Simulation summary

* K2PdH2 (I4/mmm): sX-LDA average electron effective mass 0.34 mₑ
* HgBe7S5Se3 (P3m1): DFT (PBEsol) average electron effective mass 0.73 mₑ
* AuSr$_{2}$O$_{2}$Br (R-3m): TASK average electron effective mass 0.68 mₑ
* scandium gallium aluminum nitride Sc$_{3}$GaAl$_{2}$N$_{6}$ (P-3m1): vdW-DF2 average electron effective mass 0.50 mₑ
* LiMg2AlSe4 (I-4): DFT (PBEsol) average electron effective mass 0.20 mₑ
* Be$_{5}$STe$_{4}$ (R3m): PBEsol+U average electron effective mass 0.38 mₑ
* Pb2Sn2SeS2Te (Cm): r2SCAN+rVV10 (remark: doubtful) average electron effective mass 0.16 mₑ
* Al$_{2}$SeSH$_{2}$ (P1): HSE06+D3(BJ) (remark: doubtful: the cell isn't fully relaxed) average electron effective mass 0.70 mₑ
* iron scandium fluoride FeScF$_{6}$ (R-3): r2SCAN+rVV10 (remark: doubtful) average electron effective mass 5.29 mₑ
* Y$_{2}$C$_{3}$N$_{6}$ (C2/m): HISS average electron effective mass 0.79 mₑ
* rubidium indium iodide Rb$_{3}$In$_{2}$I$_{5}$ (C2/m): DFT (PBEsol) average electron effective mass 0.62 mₑ
* Sb$_{4}$Te$_{4}$I$_{3}$Cl (Cm): r2SCAN+D3(BJ) average electron effective mass 0.23 mₑ
* beryllium cadmium selenide BeCd$_{2}$Se$_{3}$ (Cc): r2SCAN+D4 average electron effective mass 0.15 mₑ
* GaLi$_{2}$BS$_{4}$ (I-4): r2SCAN meta-GGA average electron effective mass 0.46 mₑ
* Pb$_{2}$MgS$_{2}$Se (Immm): r2SCAN meta-GGA average electron effective mass 0.25 mₑ
* magnesium aluminum gallium oxide Mg$_{2}$AlGa$_{3}$O$_{8}$ (R-3m): DFT (PBEsol) average electron effective mass 0.30 mₑ
* LiZrIrGe (F-43m): DFT (PBEsol) average electron effective mass 0.47 mₑ
* ZnNa$_{2}$SiTe$_{4}$ (I-4): r2SCAN meta-GGA average electron effective mass 1.31 mₑ
* TlAgSe$_{2}$O$_{8}$ (C2/m): r2SCAN meta-GGA average electron effective mass 0.43 mₑ
* InSbO3 (Pna21): PBEsol+D3(BJ) (remark: doubtful) average electron effective mass 0.95 mₑ
* In2Al3As3Sb2 (Imm2): MS2 average electron effective mass 0.09 mₑ
* ZrGe$_{2}$S$_{5}$Te (Cm): rVV10 (remark: doubtful: the gap is so narrow that the bands may be inverted) average electron effective mass 0.14 mₑ
* CaO3 (Aea2): AK13 (remark: doubtful) average electron effective mass 2.57 mₑ
* yttrium scandium silver oxide Y$_{2}$ScAg$_{3}$O$_{6}$ (C2/m): r2SCAN meta-GGA average electron effective mass 0.61 mₑ
* Bi$_{3}$SbO$_{2}$Te$_{4}$ (Cm): DFT (PBEsol) average electron effective mass 0.18 mₑ
* magnesium zinc telluride MgZn$_{4}$Te$_{5}$ (I-4): r2SCAN meta-GGA average electron effective mass 0.13 mₑ
* InFBrI (R3m): rVV10 average electron effective mass 0.10 mₑ
* KHClI (Pm): SCAN+rVV10 average electron effective mass 0.42 mₑ
* Sr$_{5}$BaS$_{2}$Se$_{4}$ (C2/m): r2SCAN meta-GGA (remark: doubtful) average electron effective mass 0.41 mₑ
* Cd2Hg2SeSTe2 (Pm): HSE06 hybrid DFT average electron effective mass 0.05 mₑ
* Al$_{3}$As$_{2}$Sb (P3m1): HSE06 hybrid DFT average electron effective mass 0.32 mₑ
* InGa4P5 (Imm2): r2SCAN meta-GGA (remark: doubtful) average electron effective mass 0.33 mₑ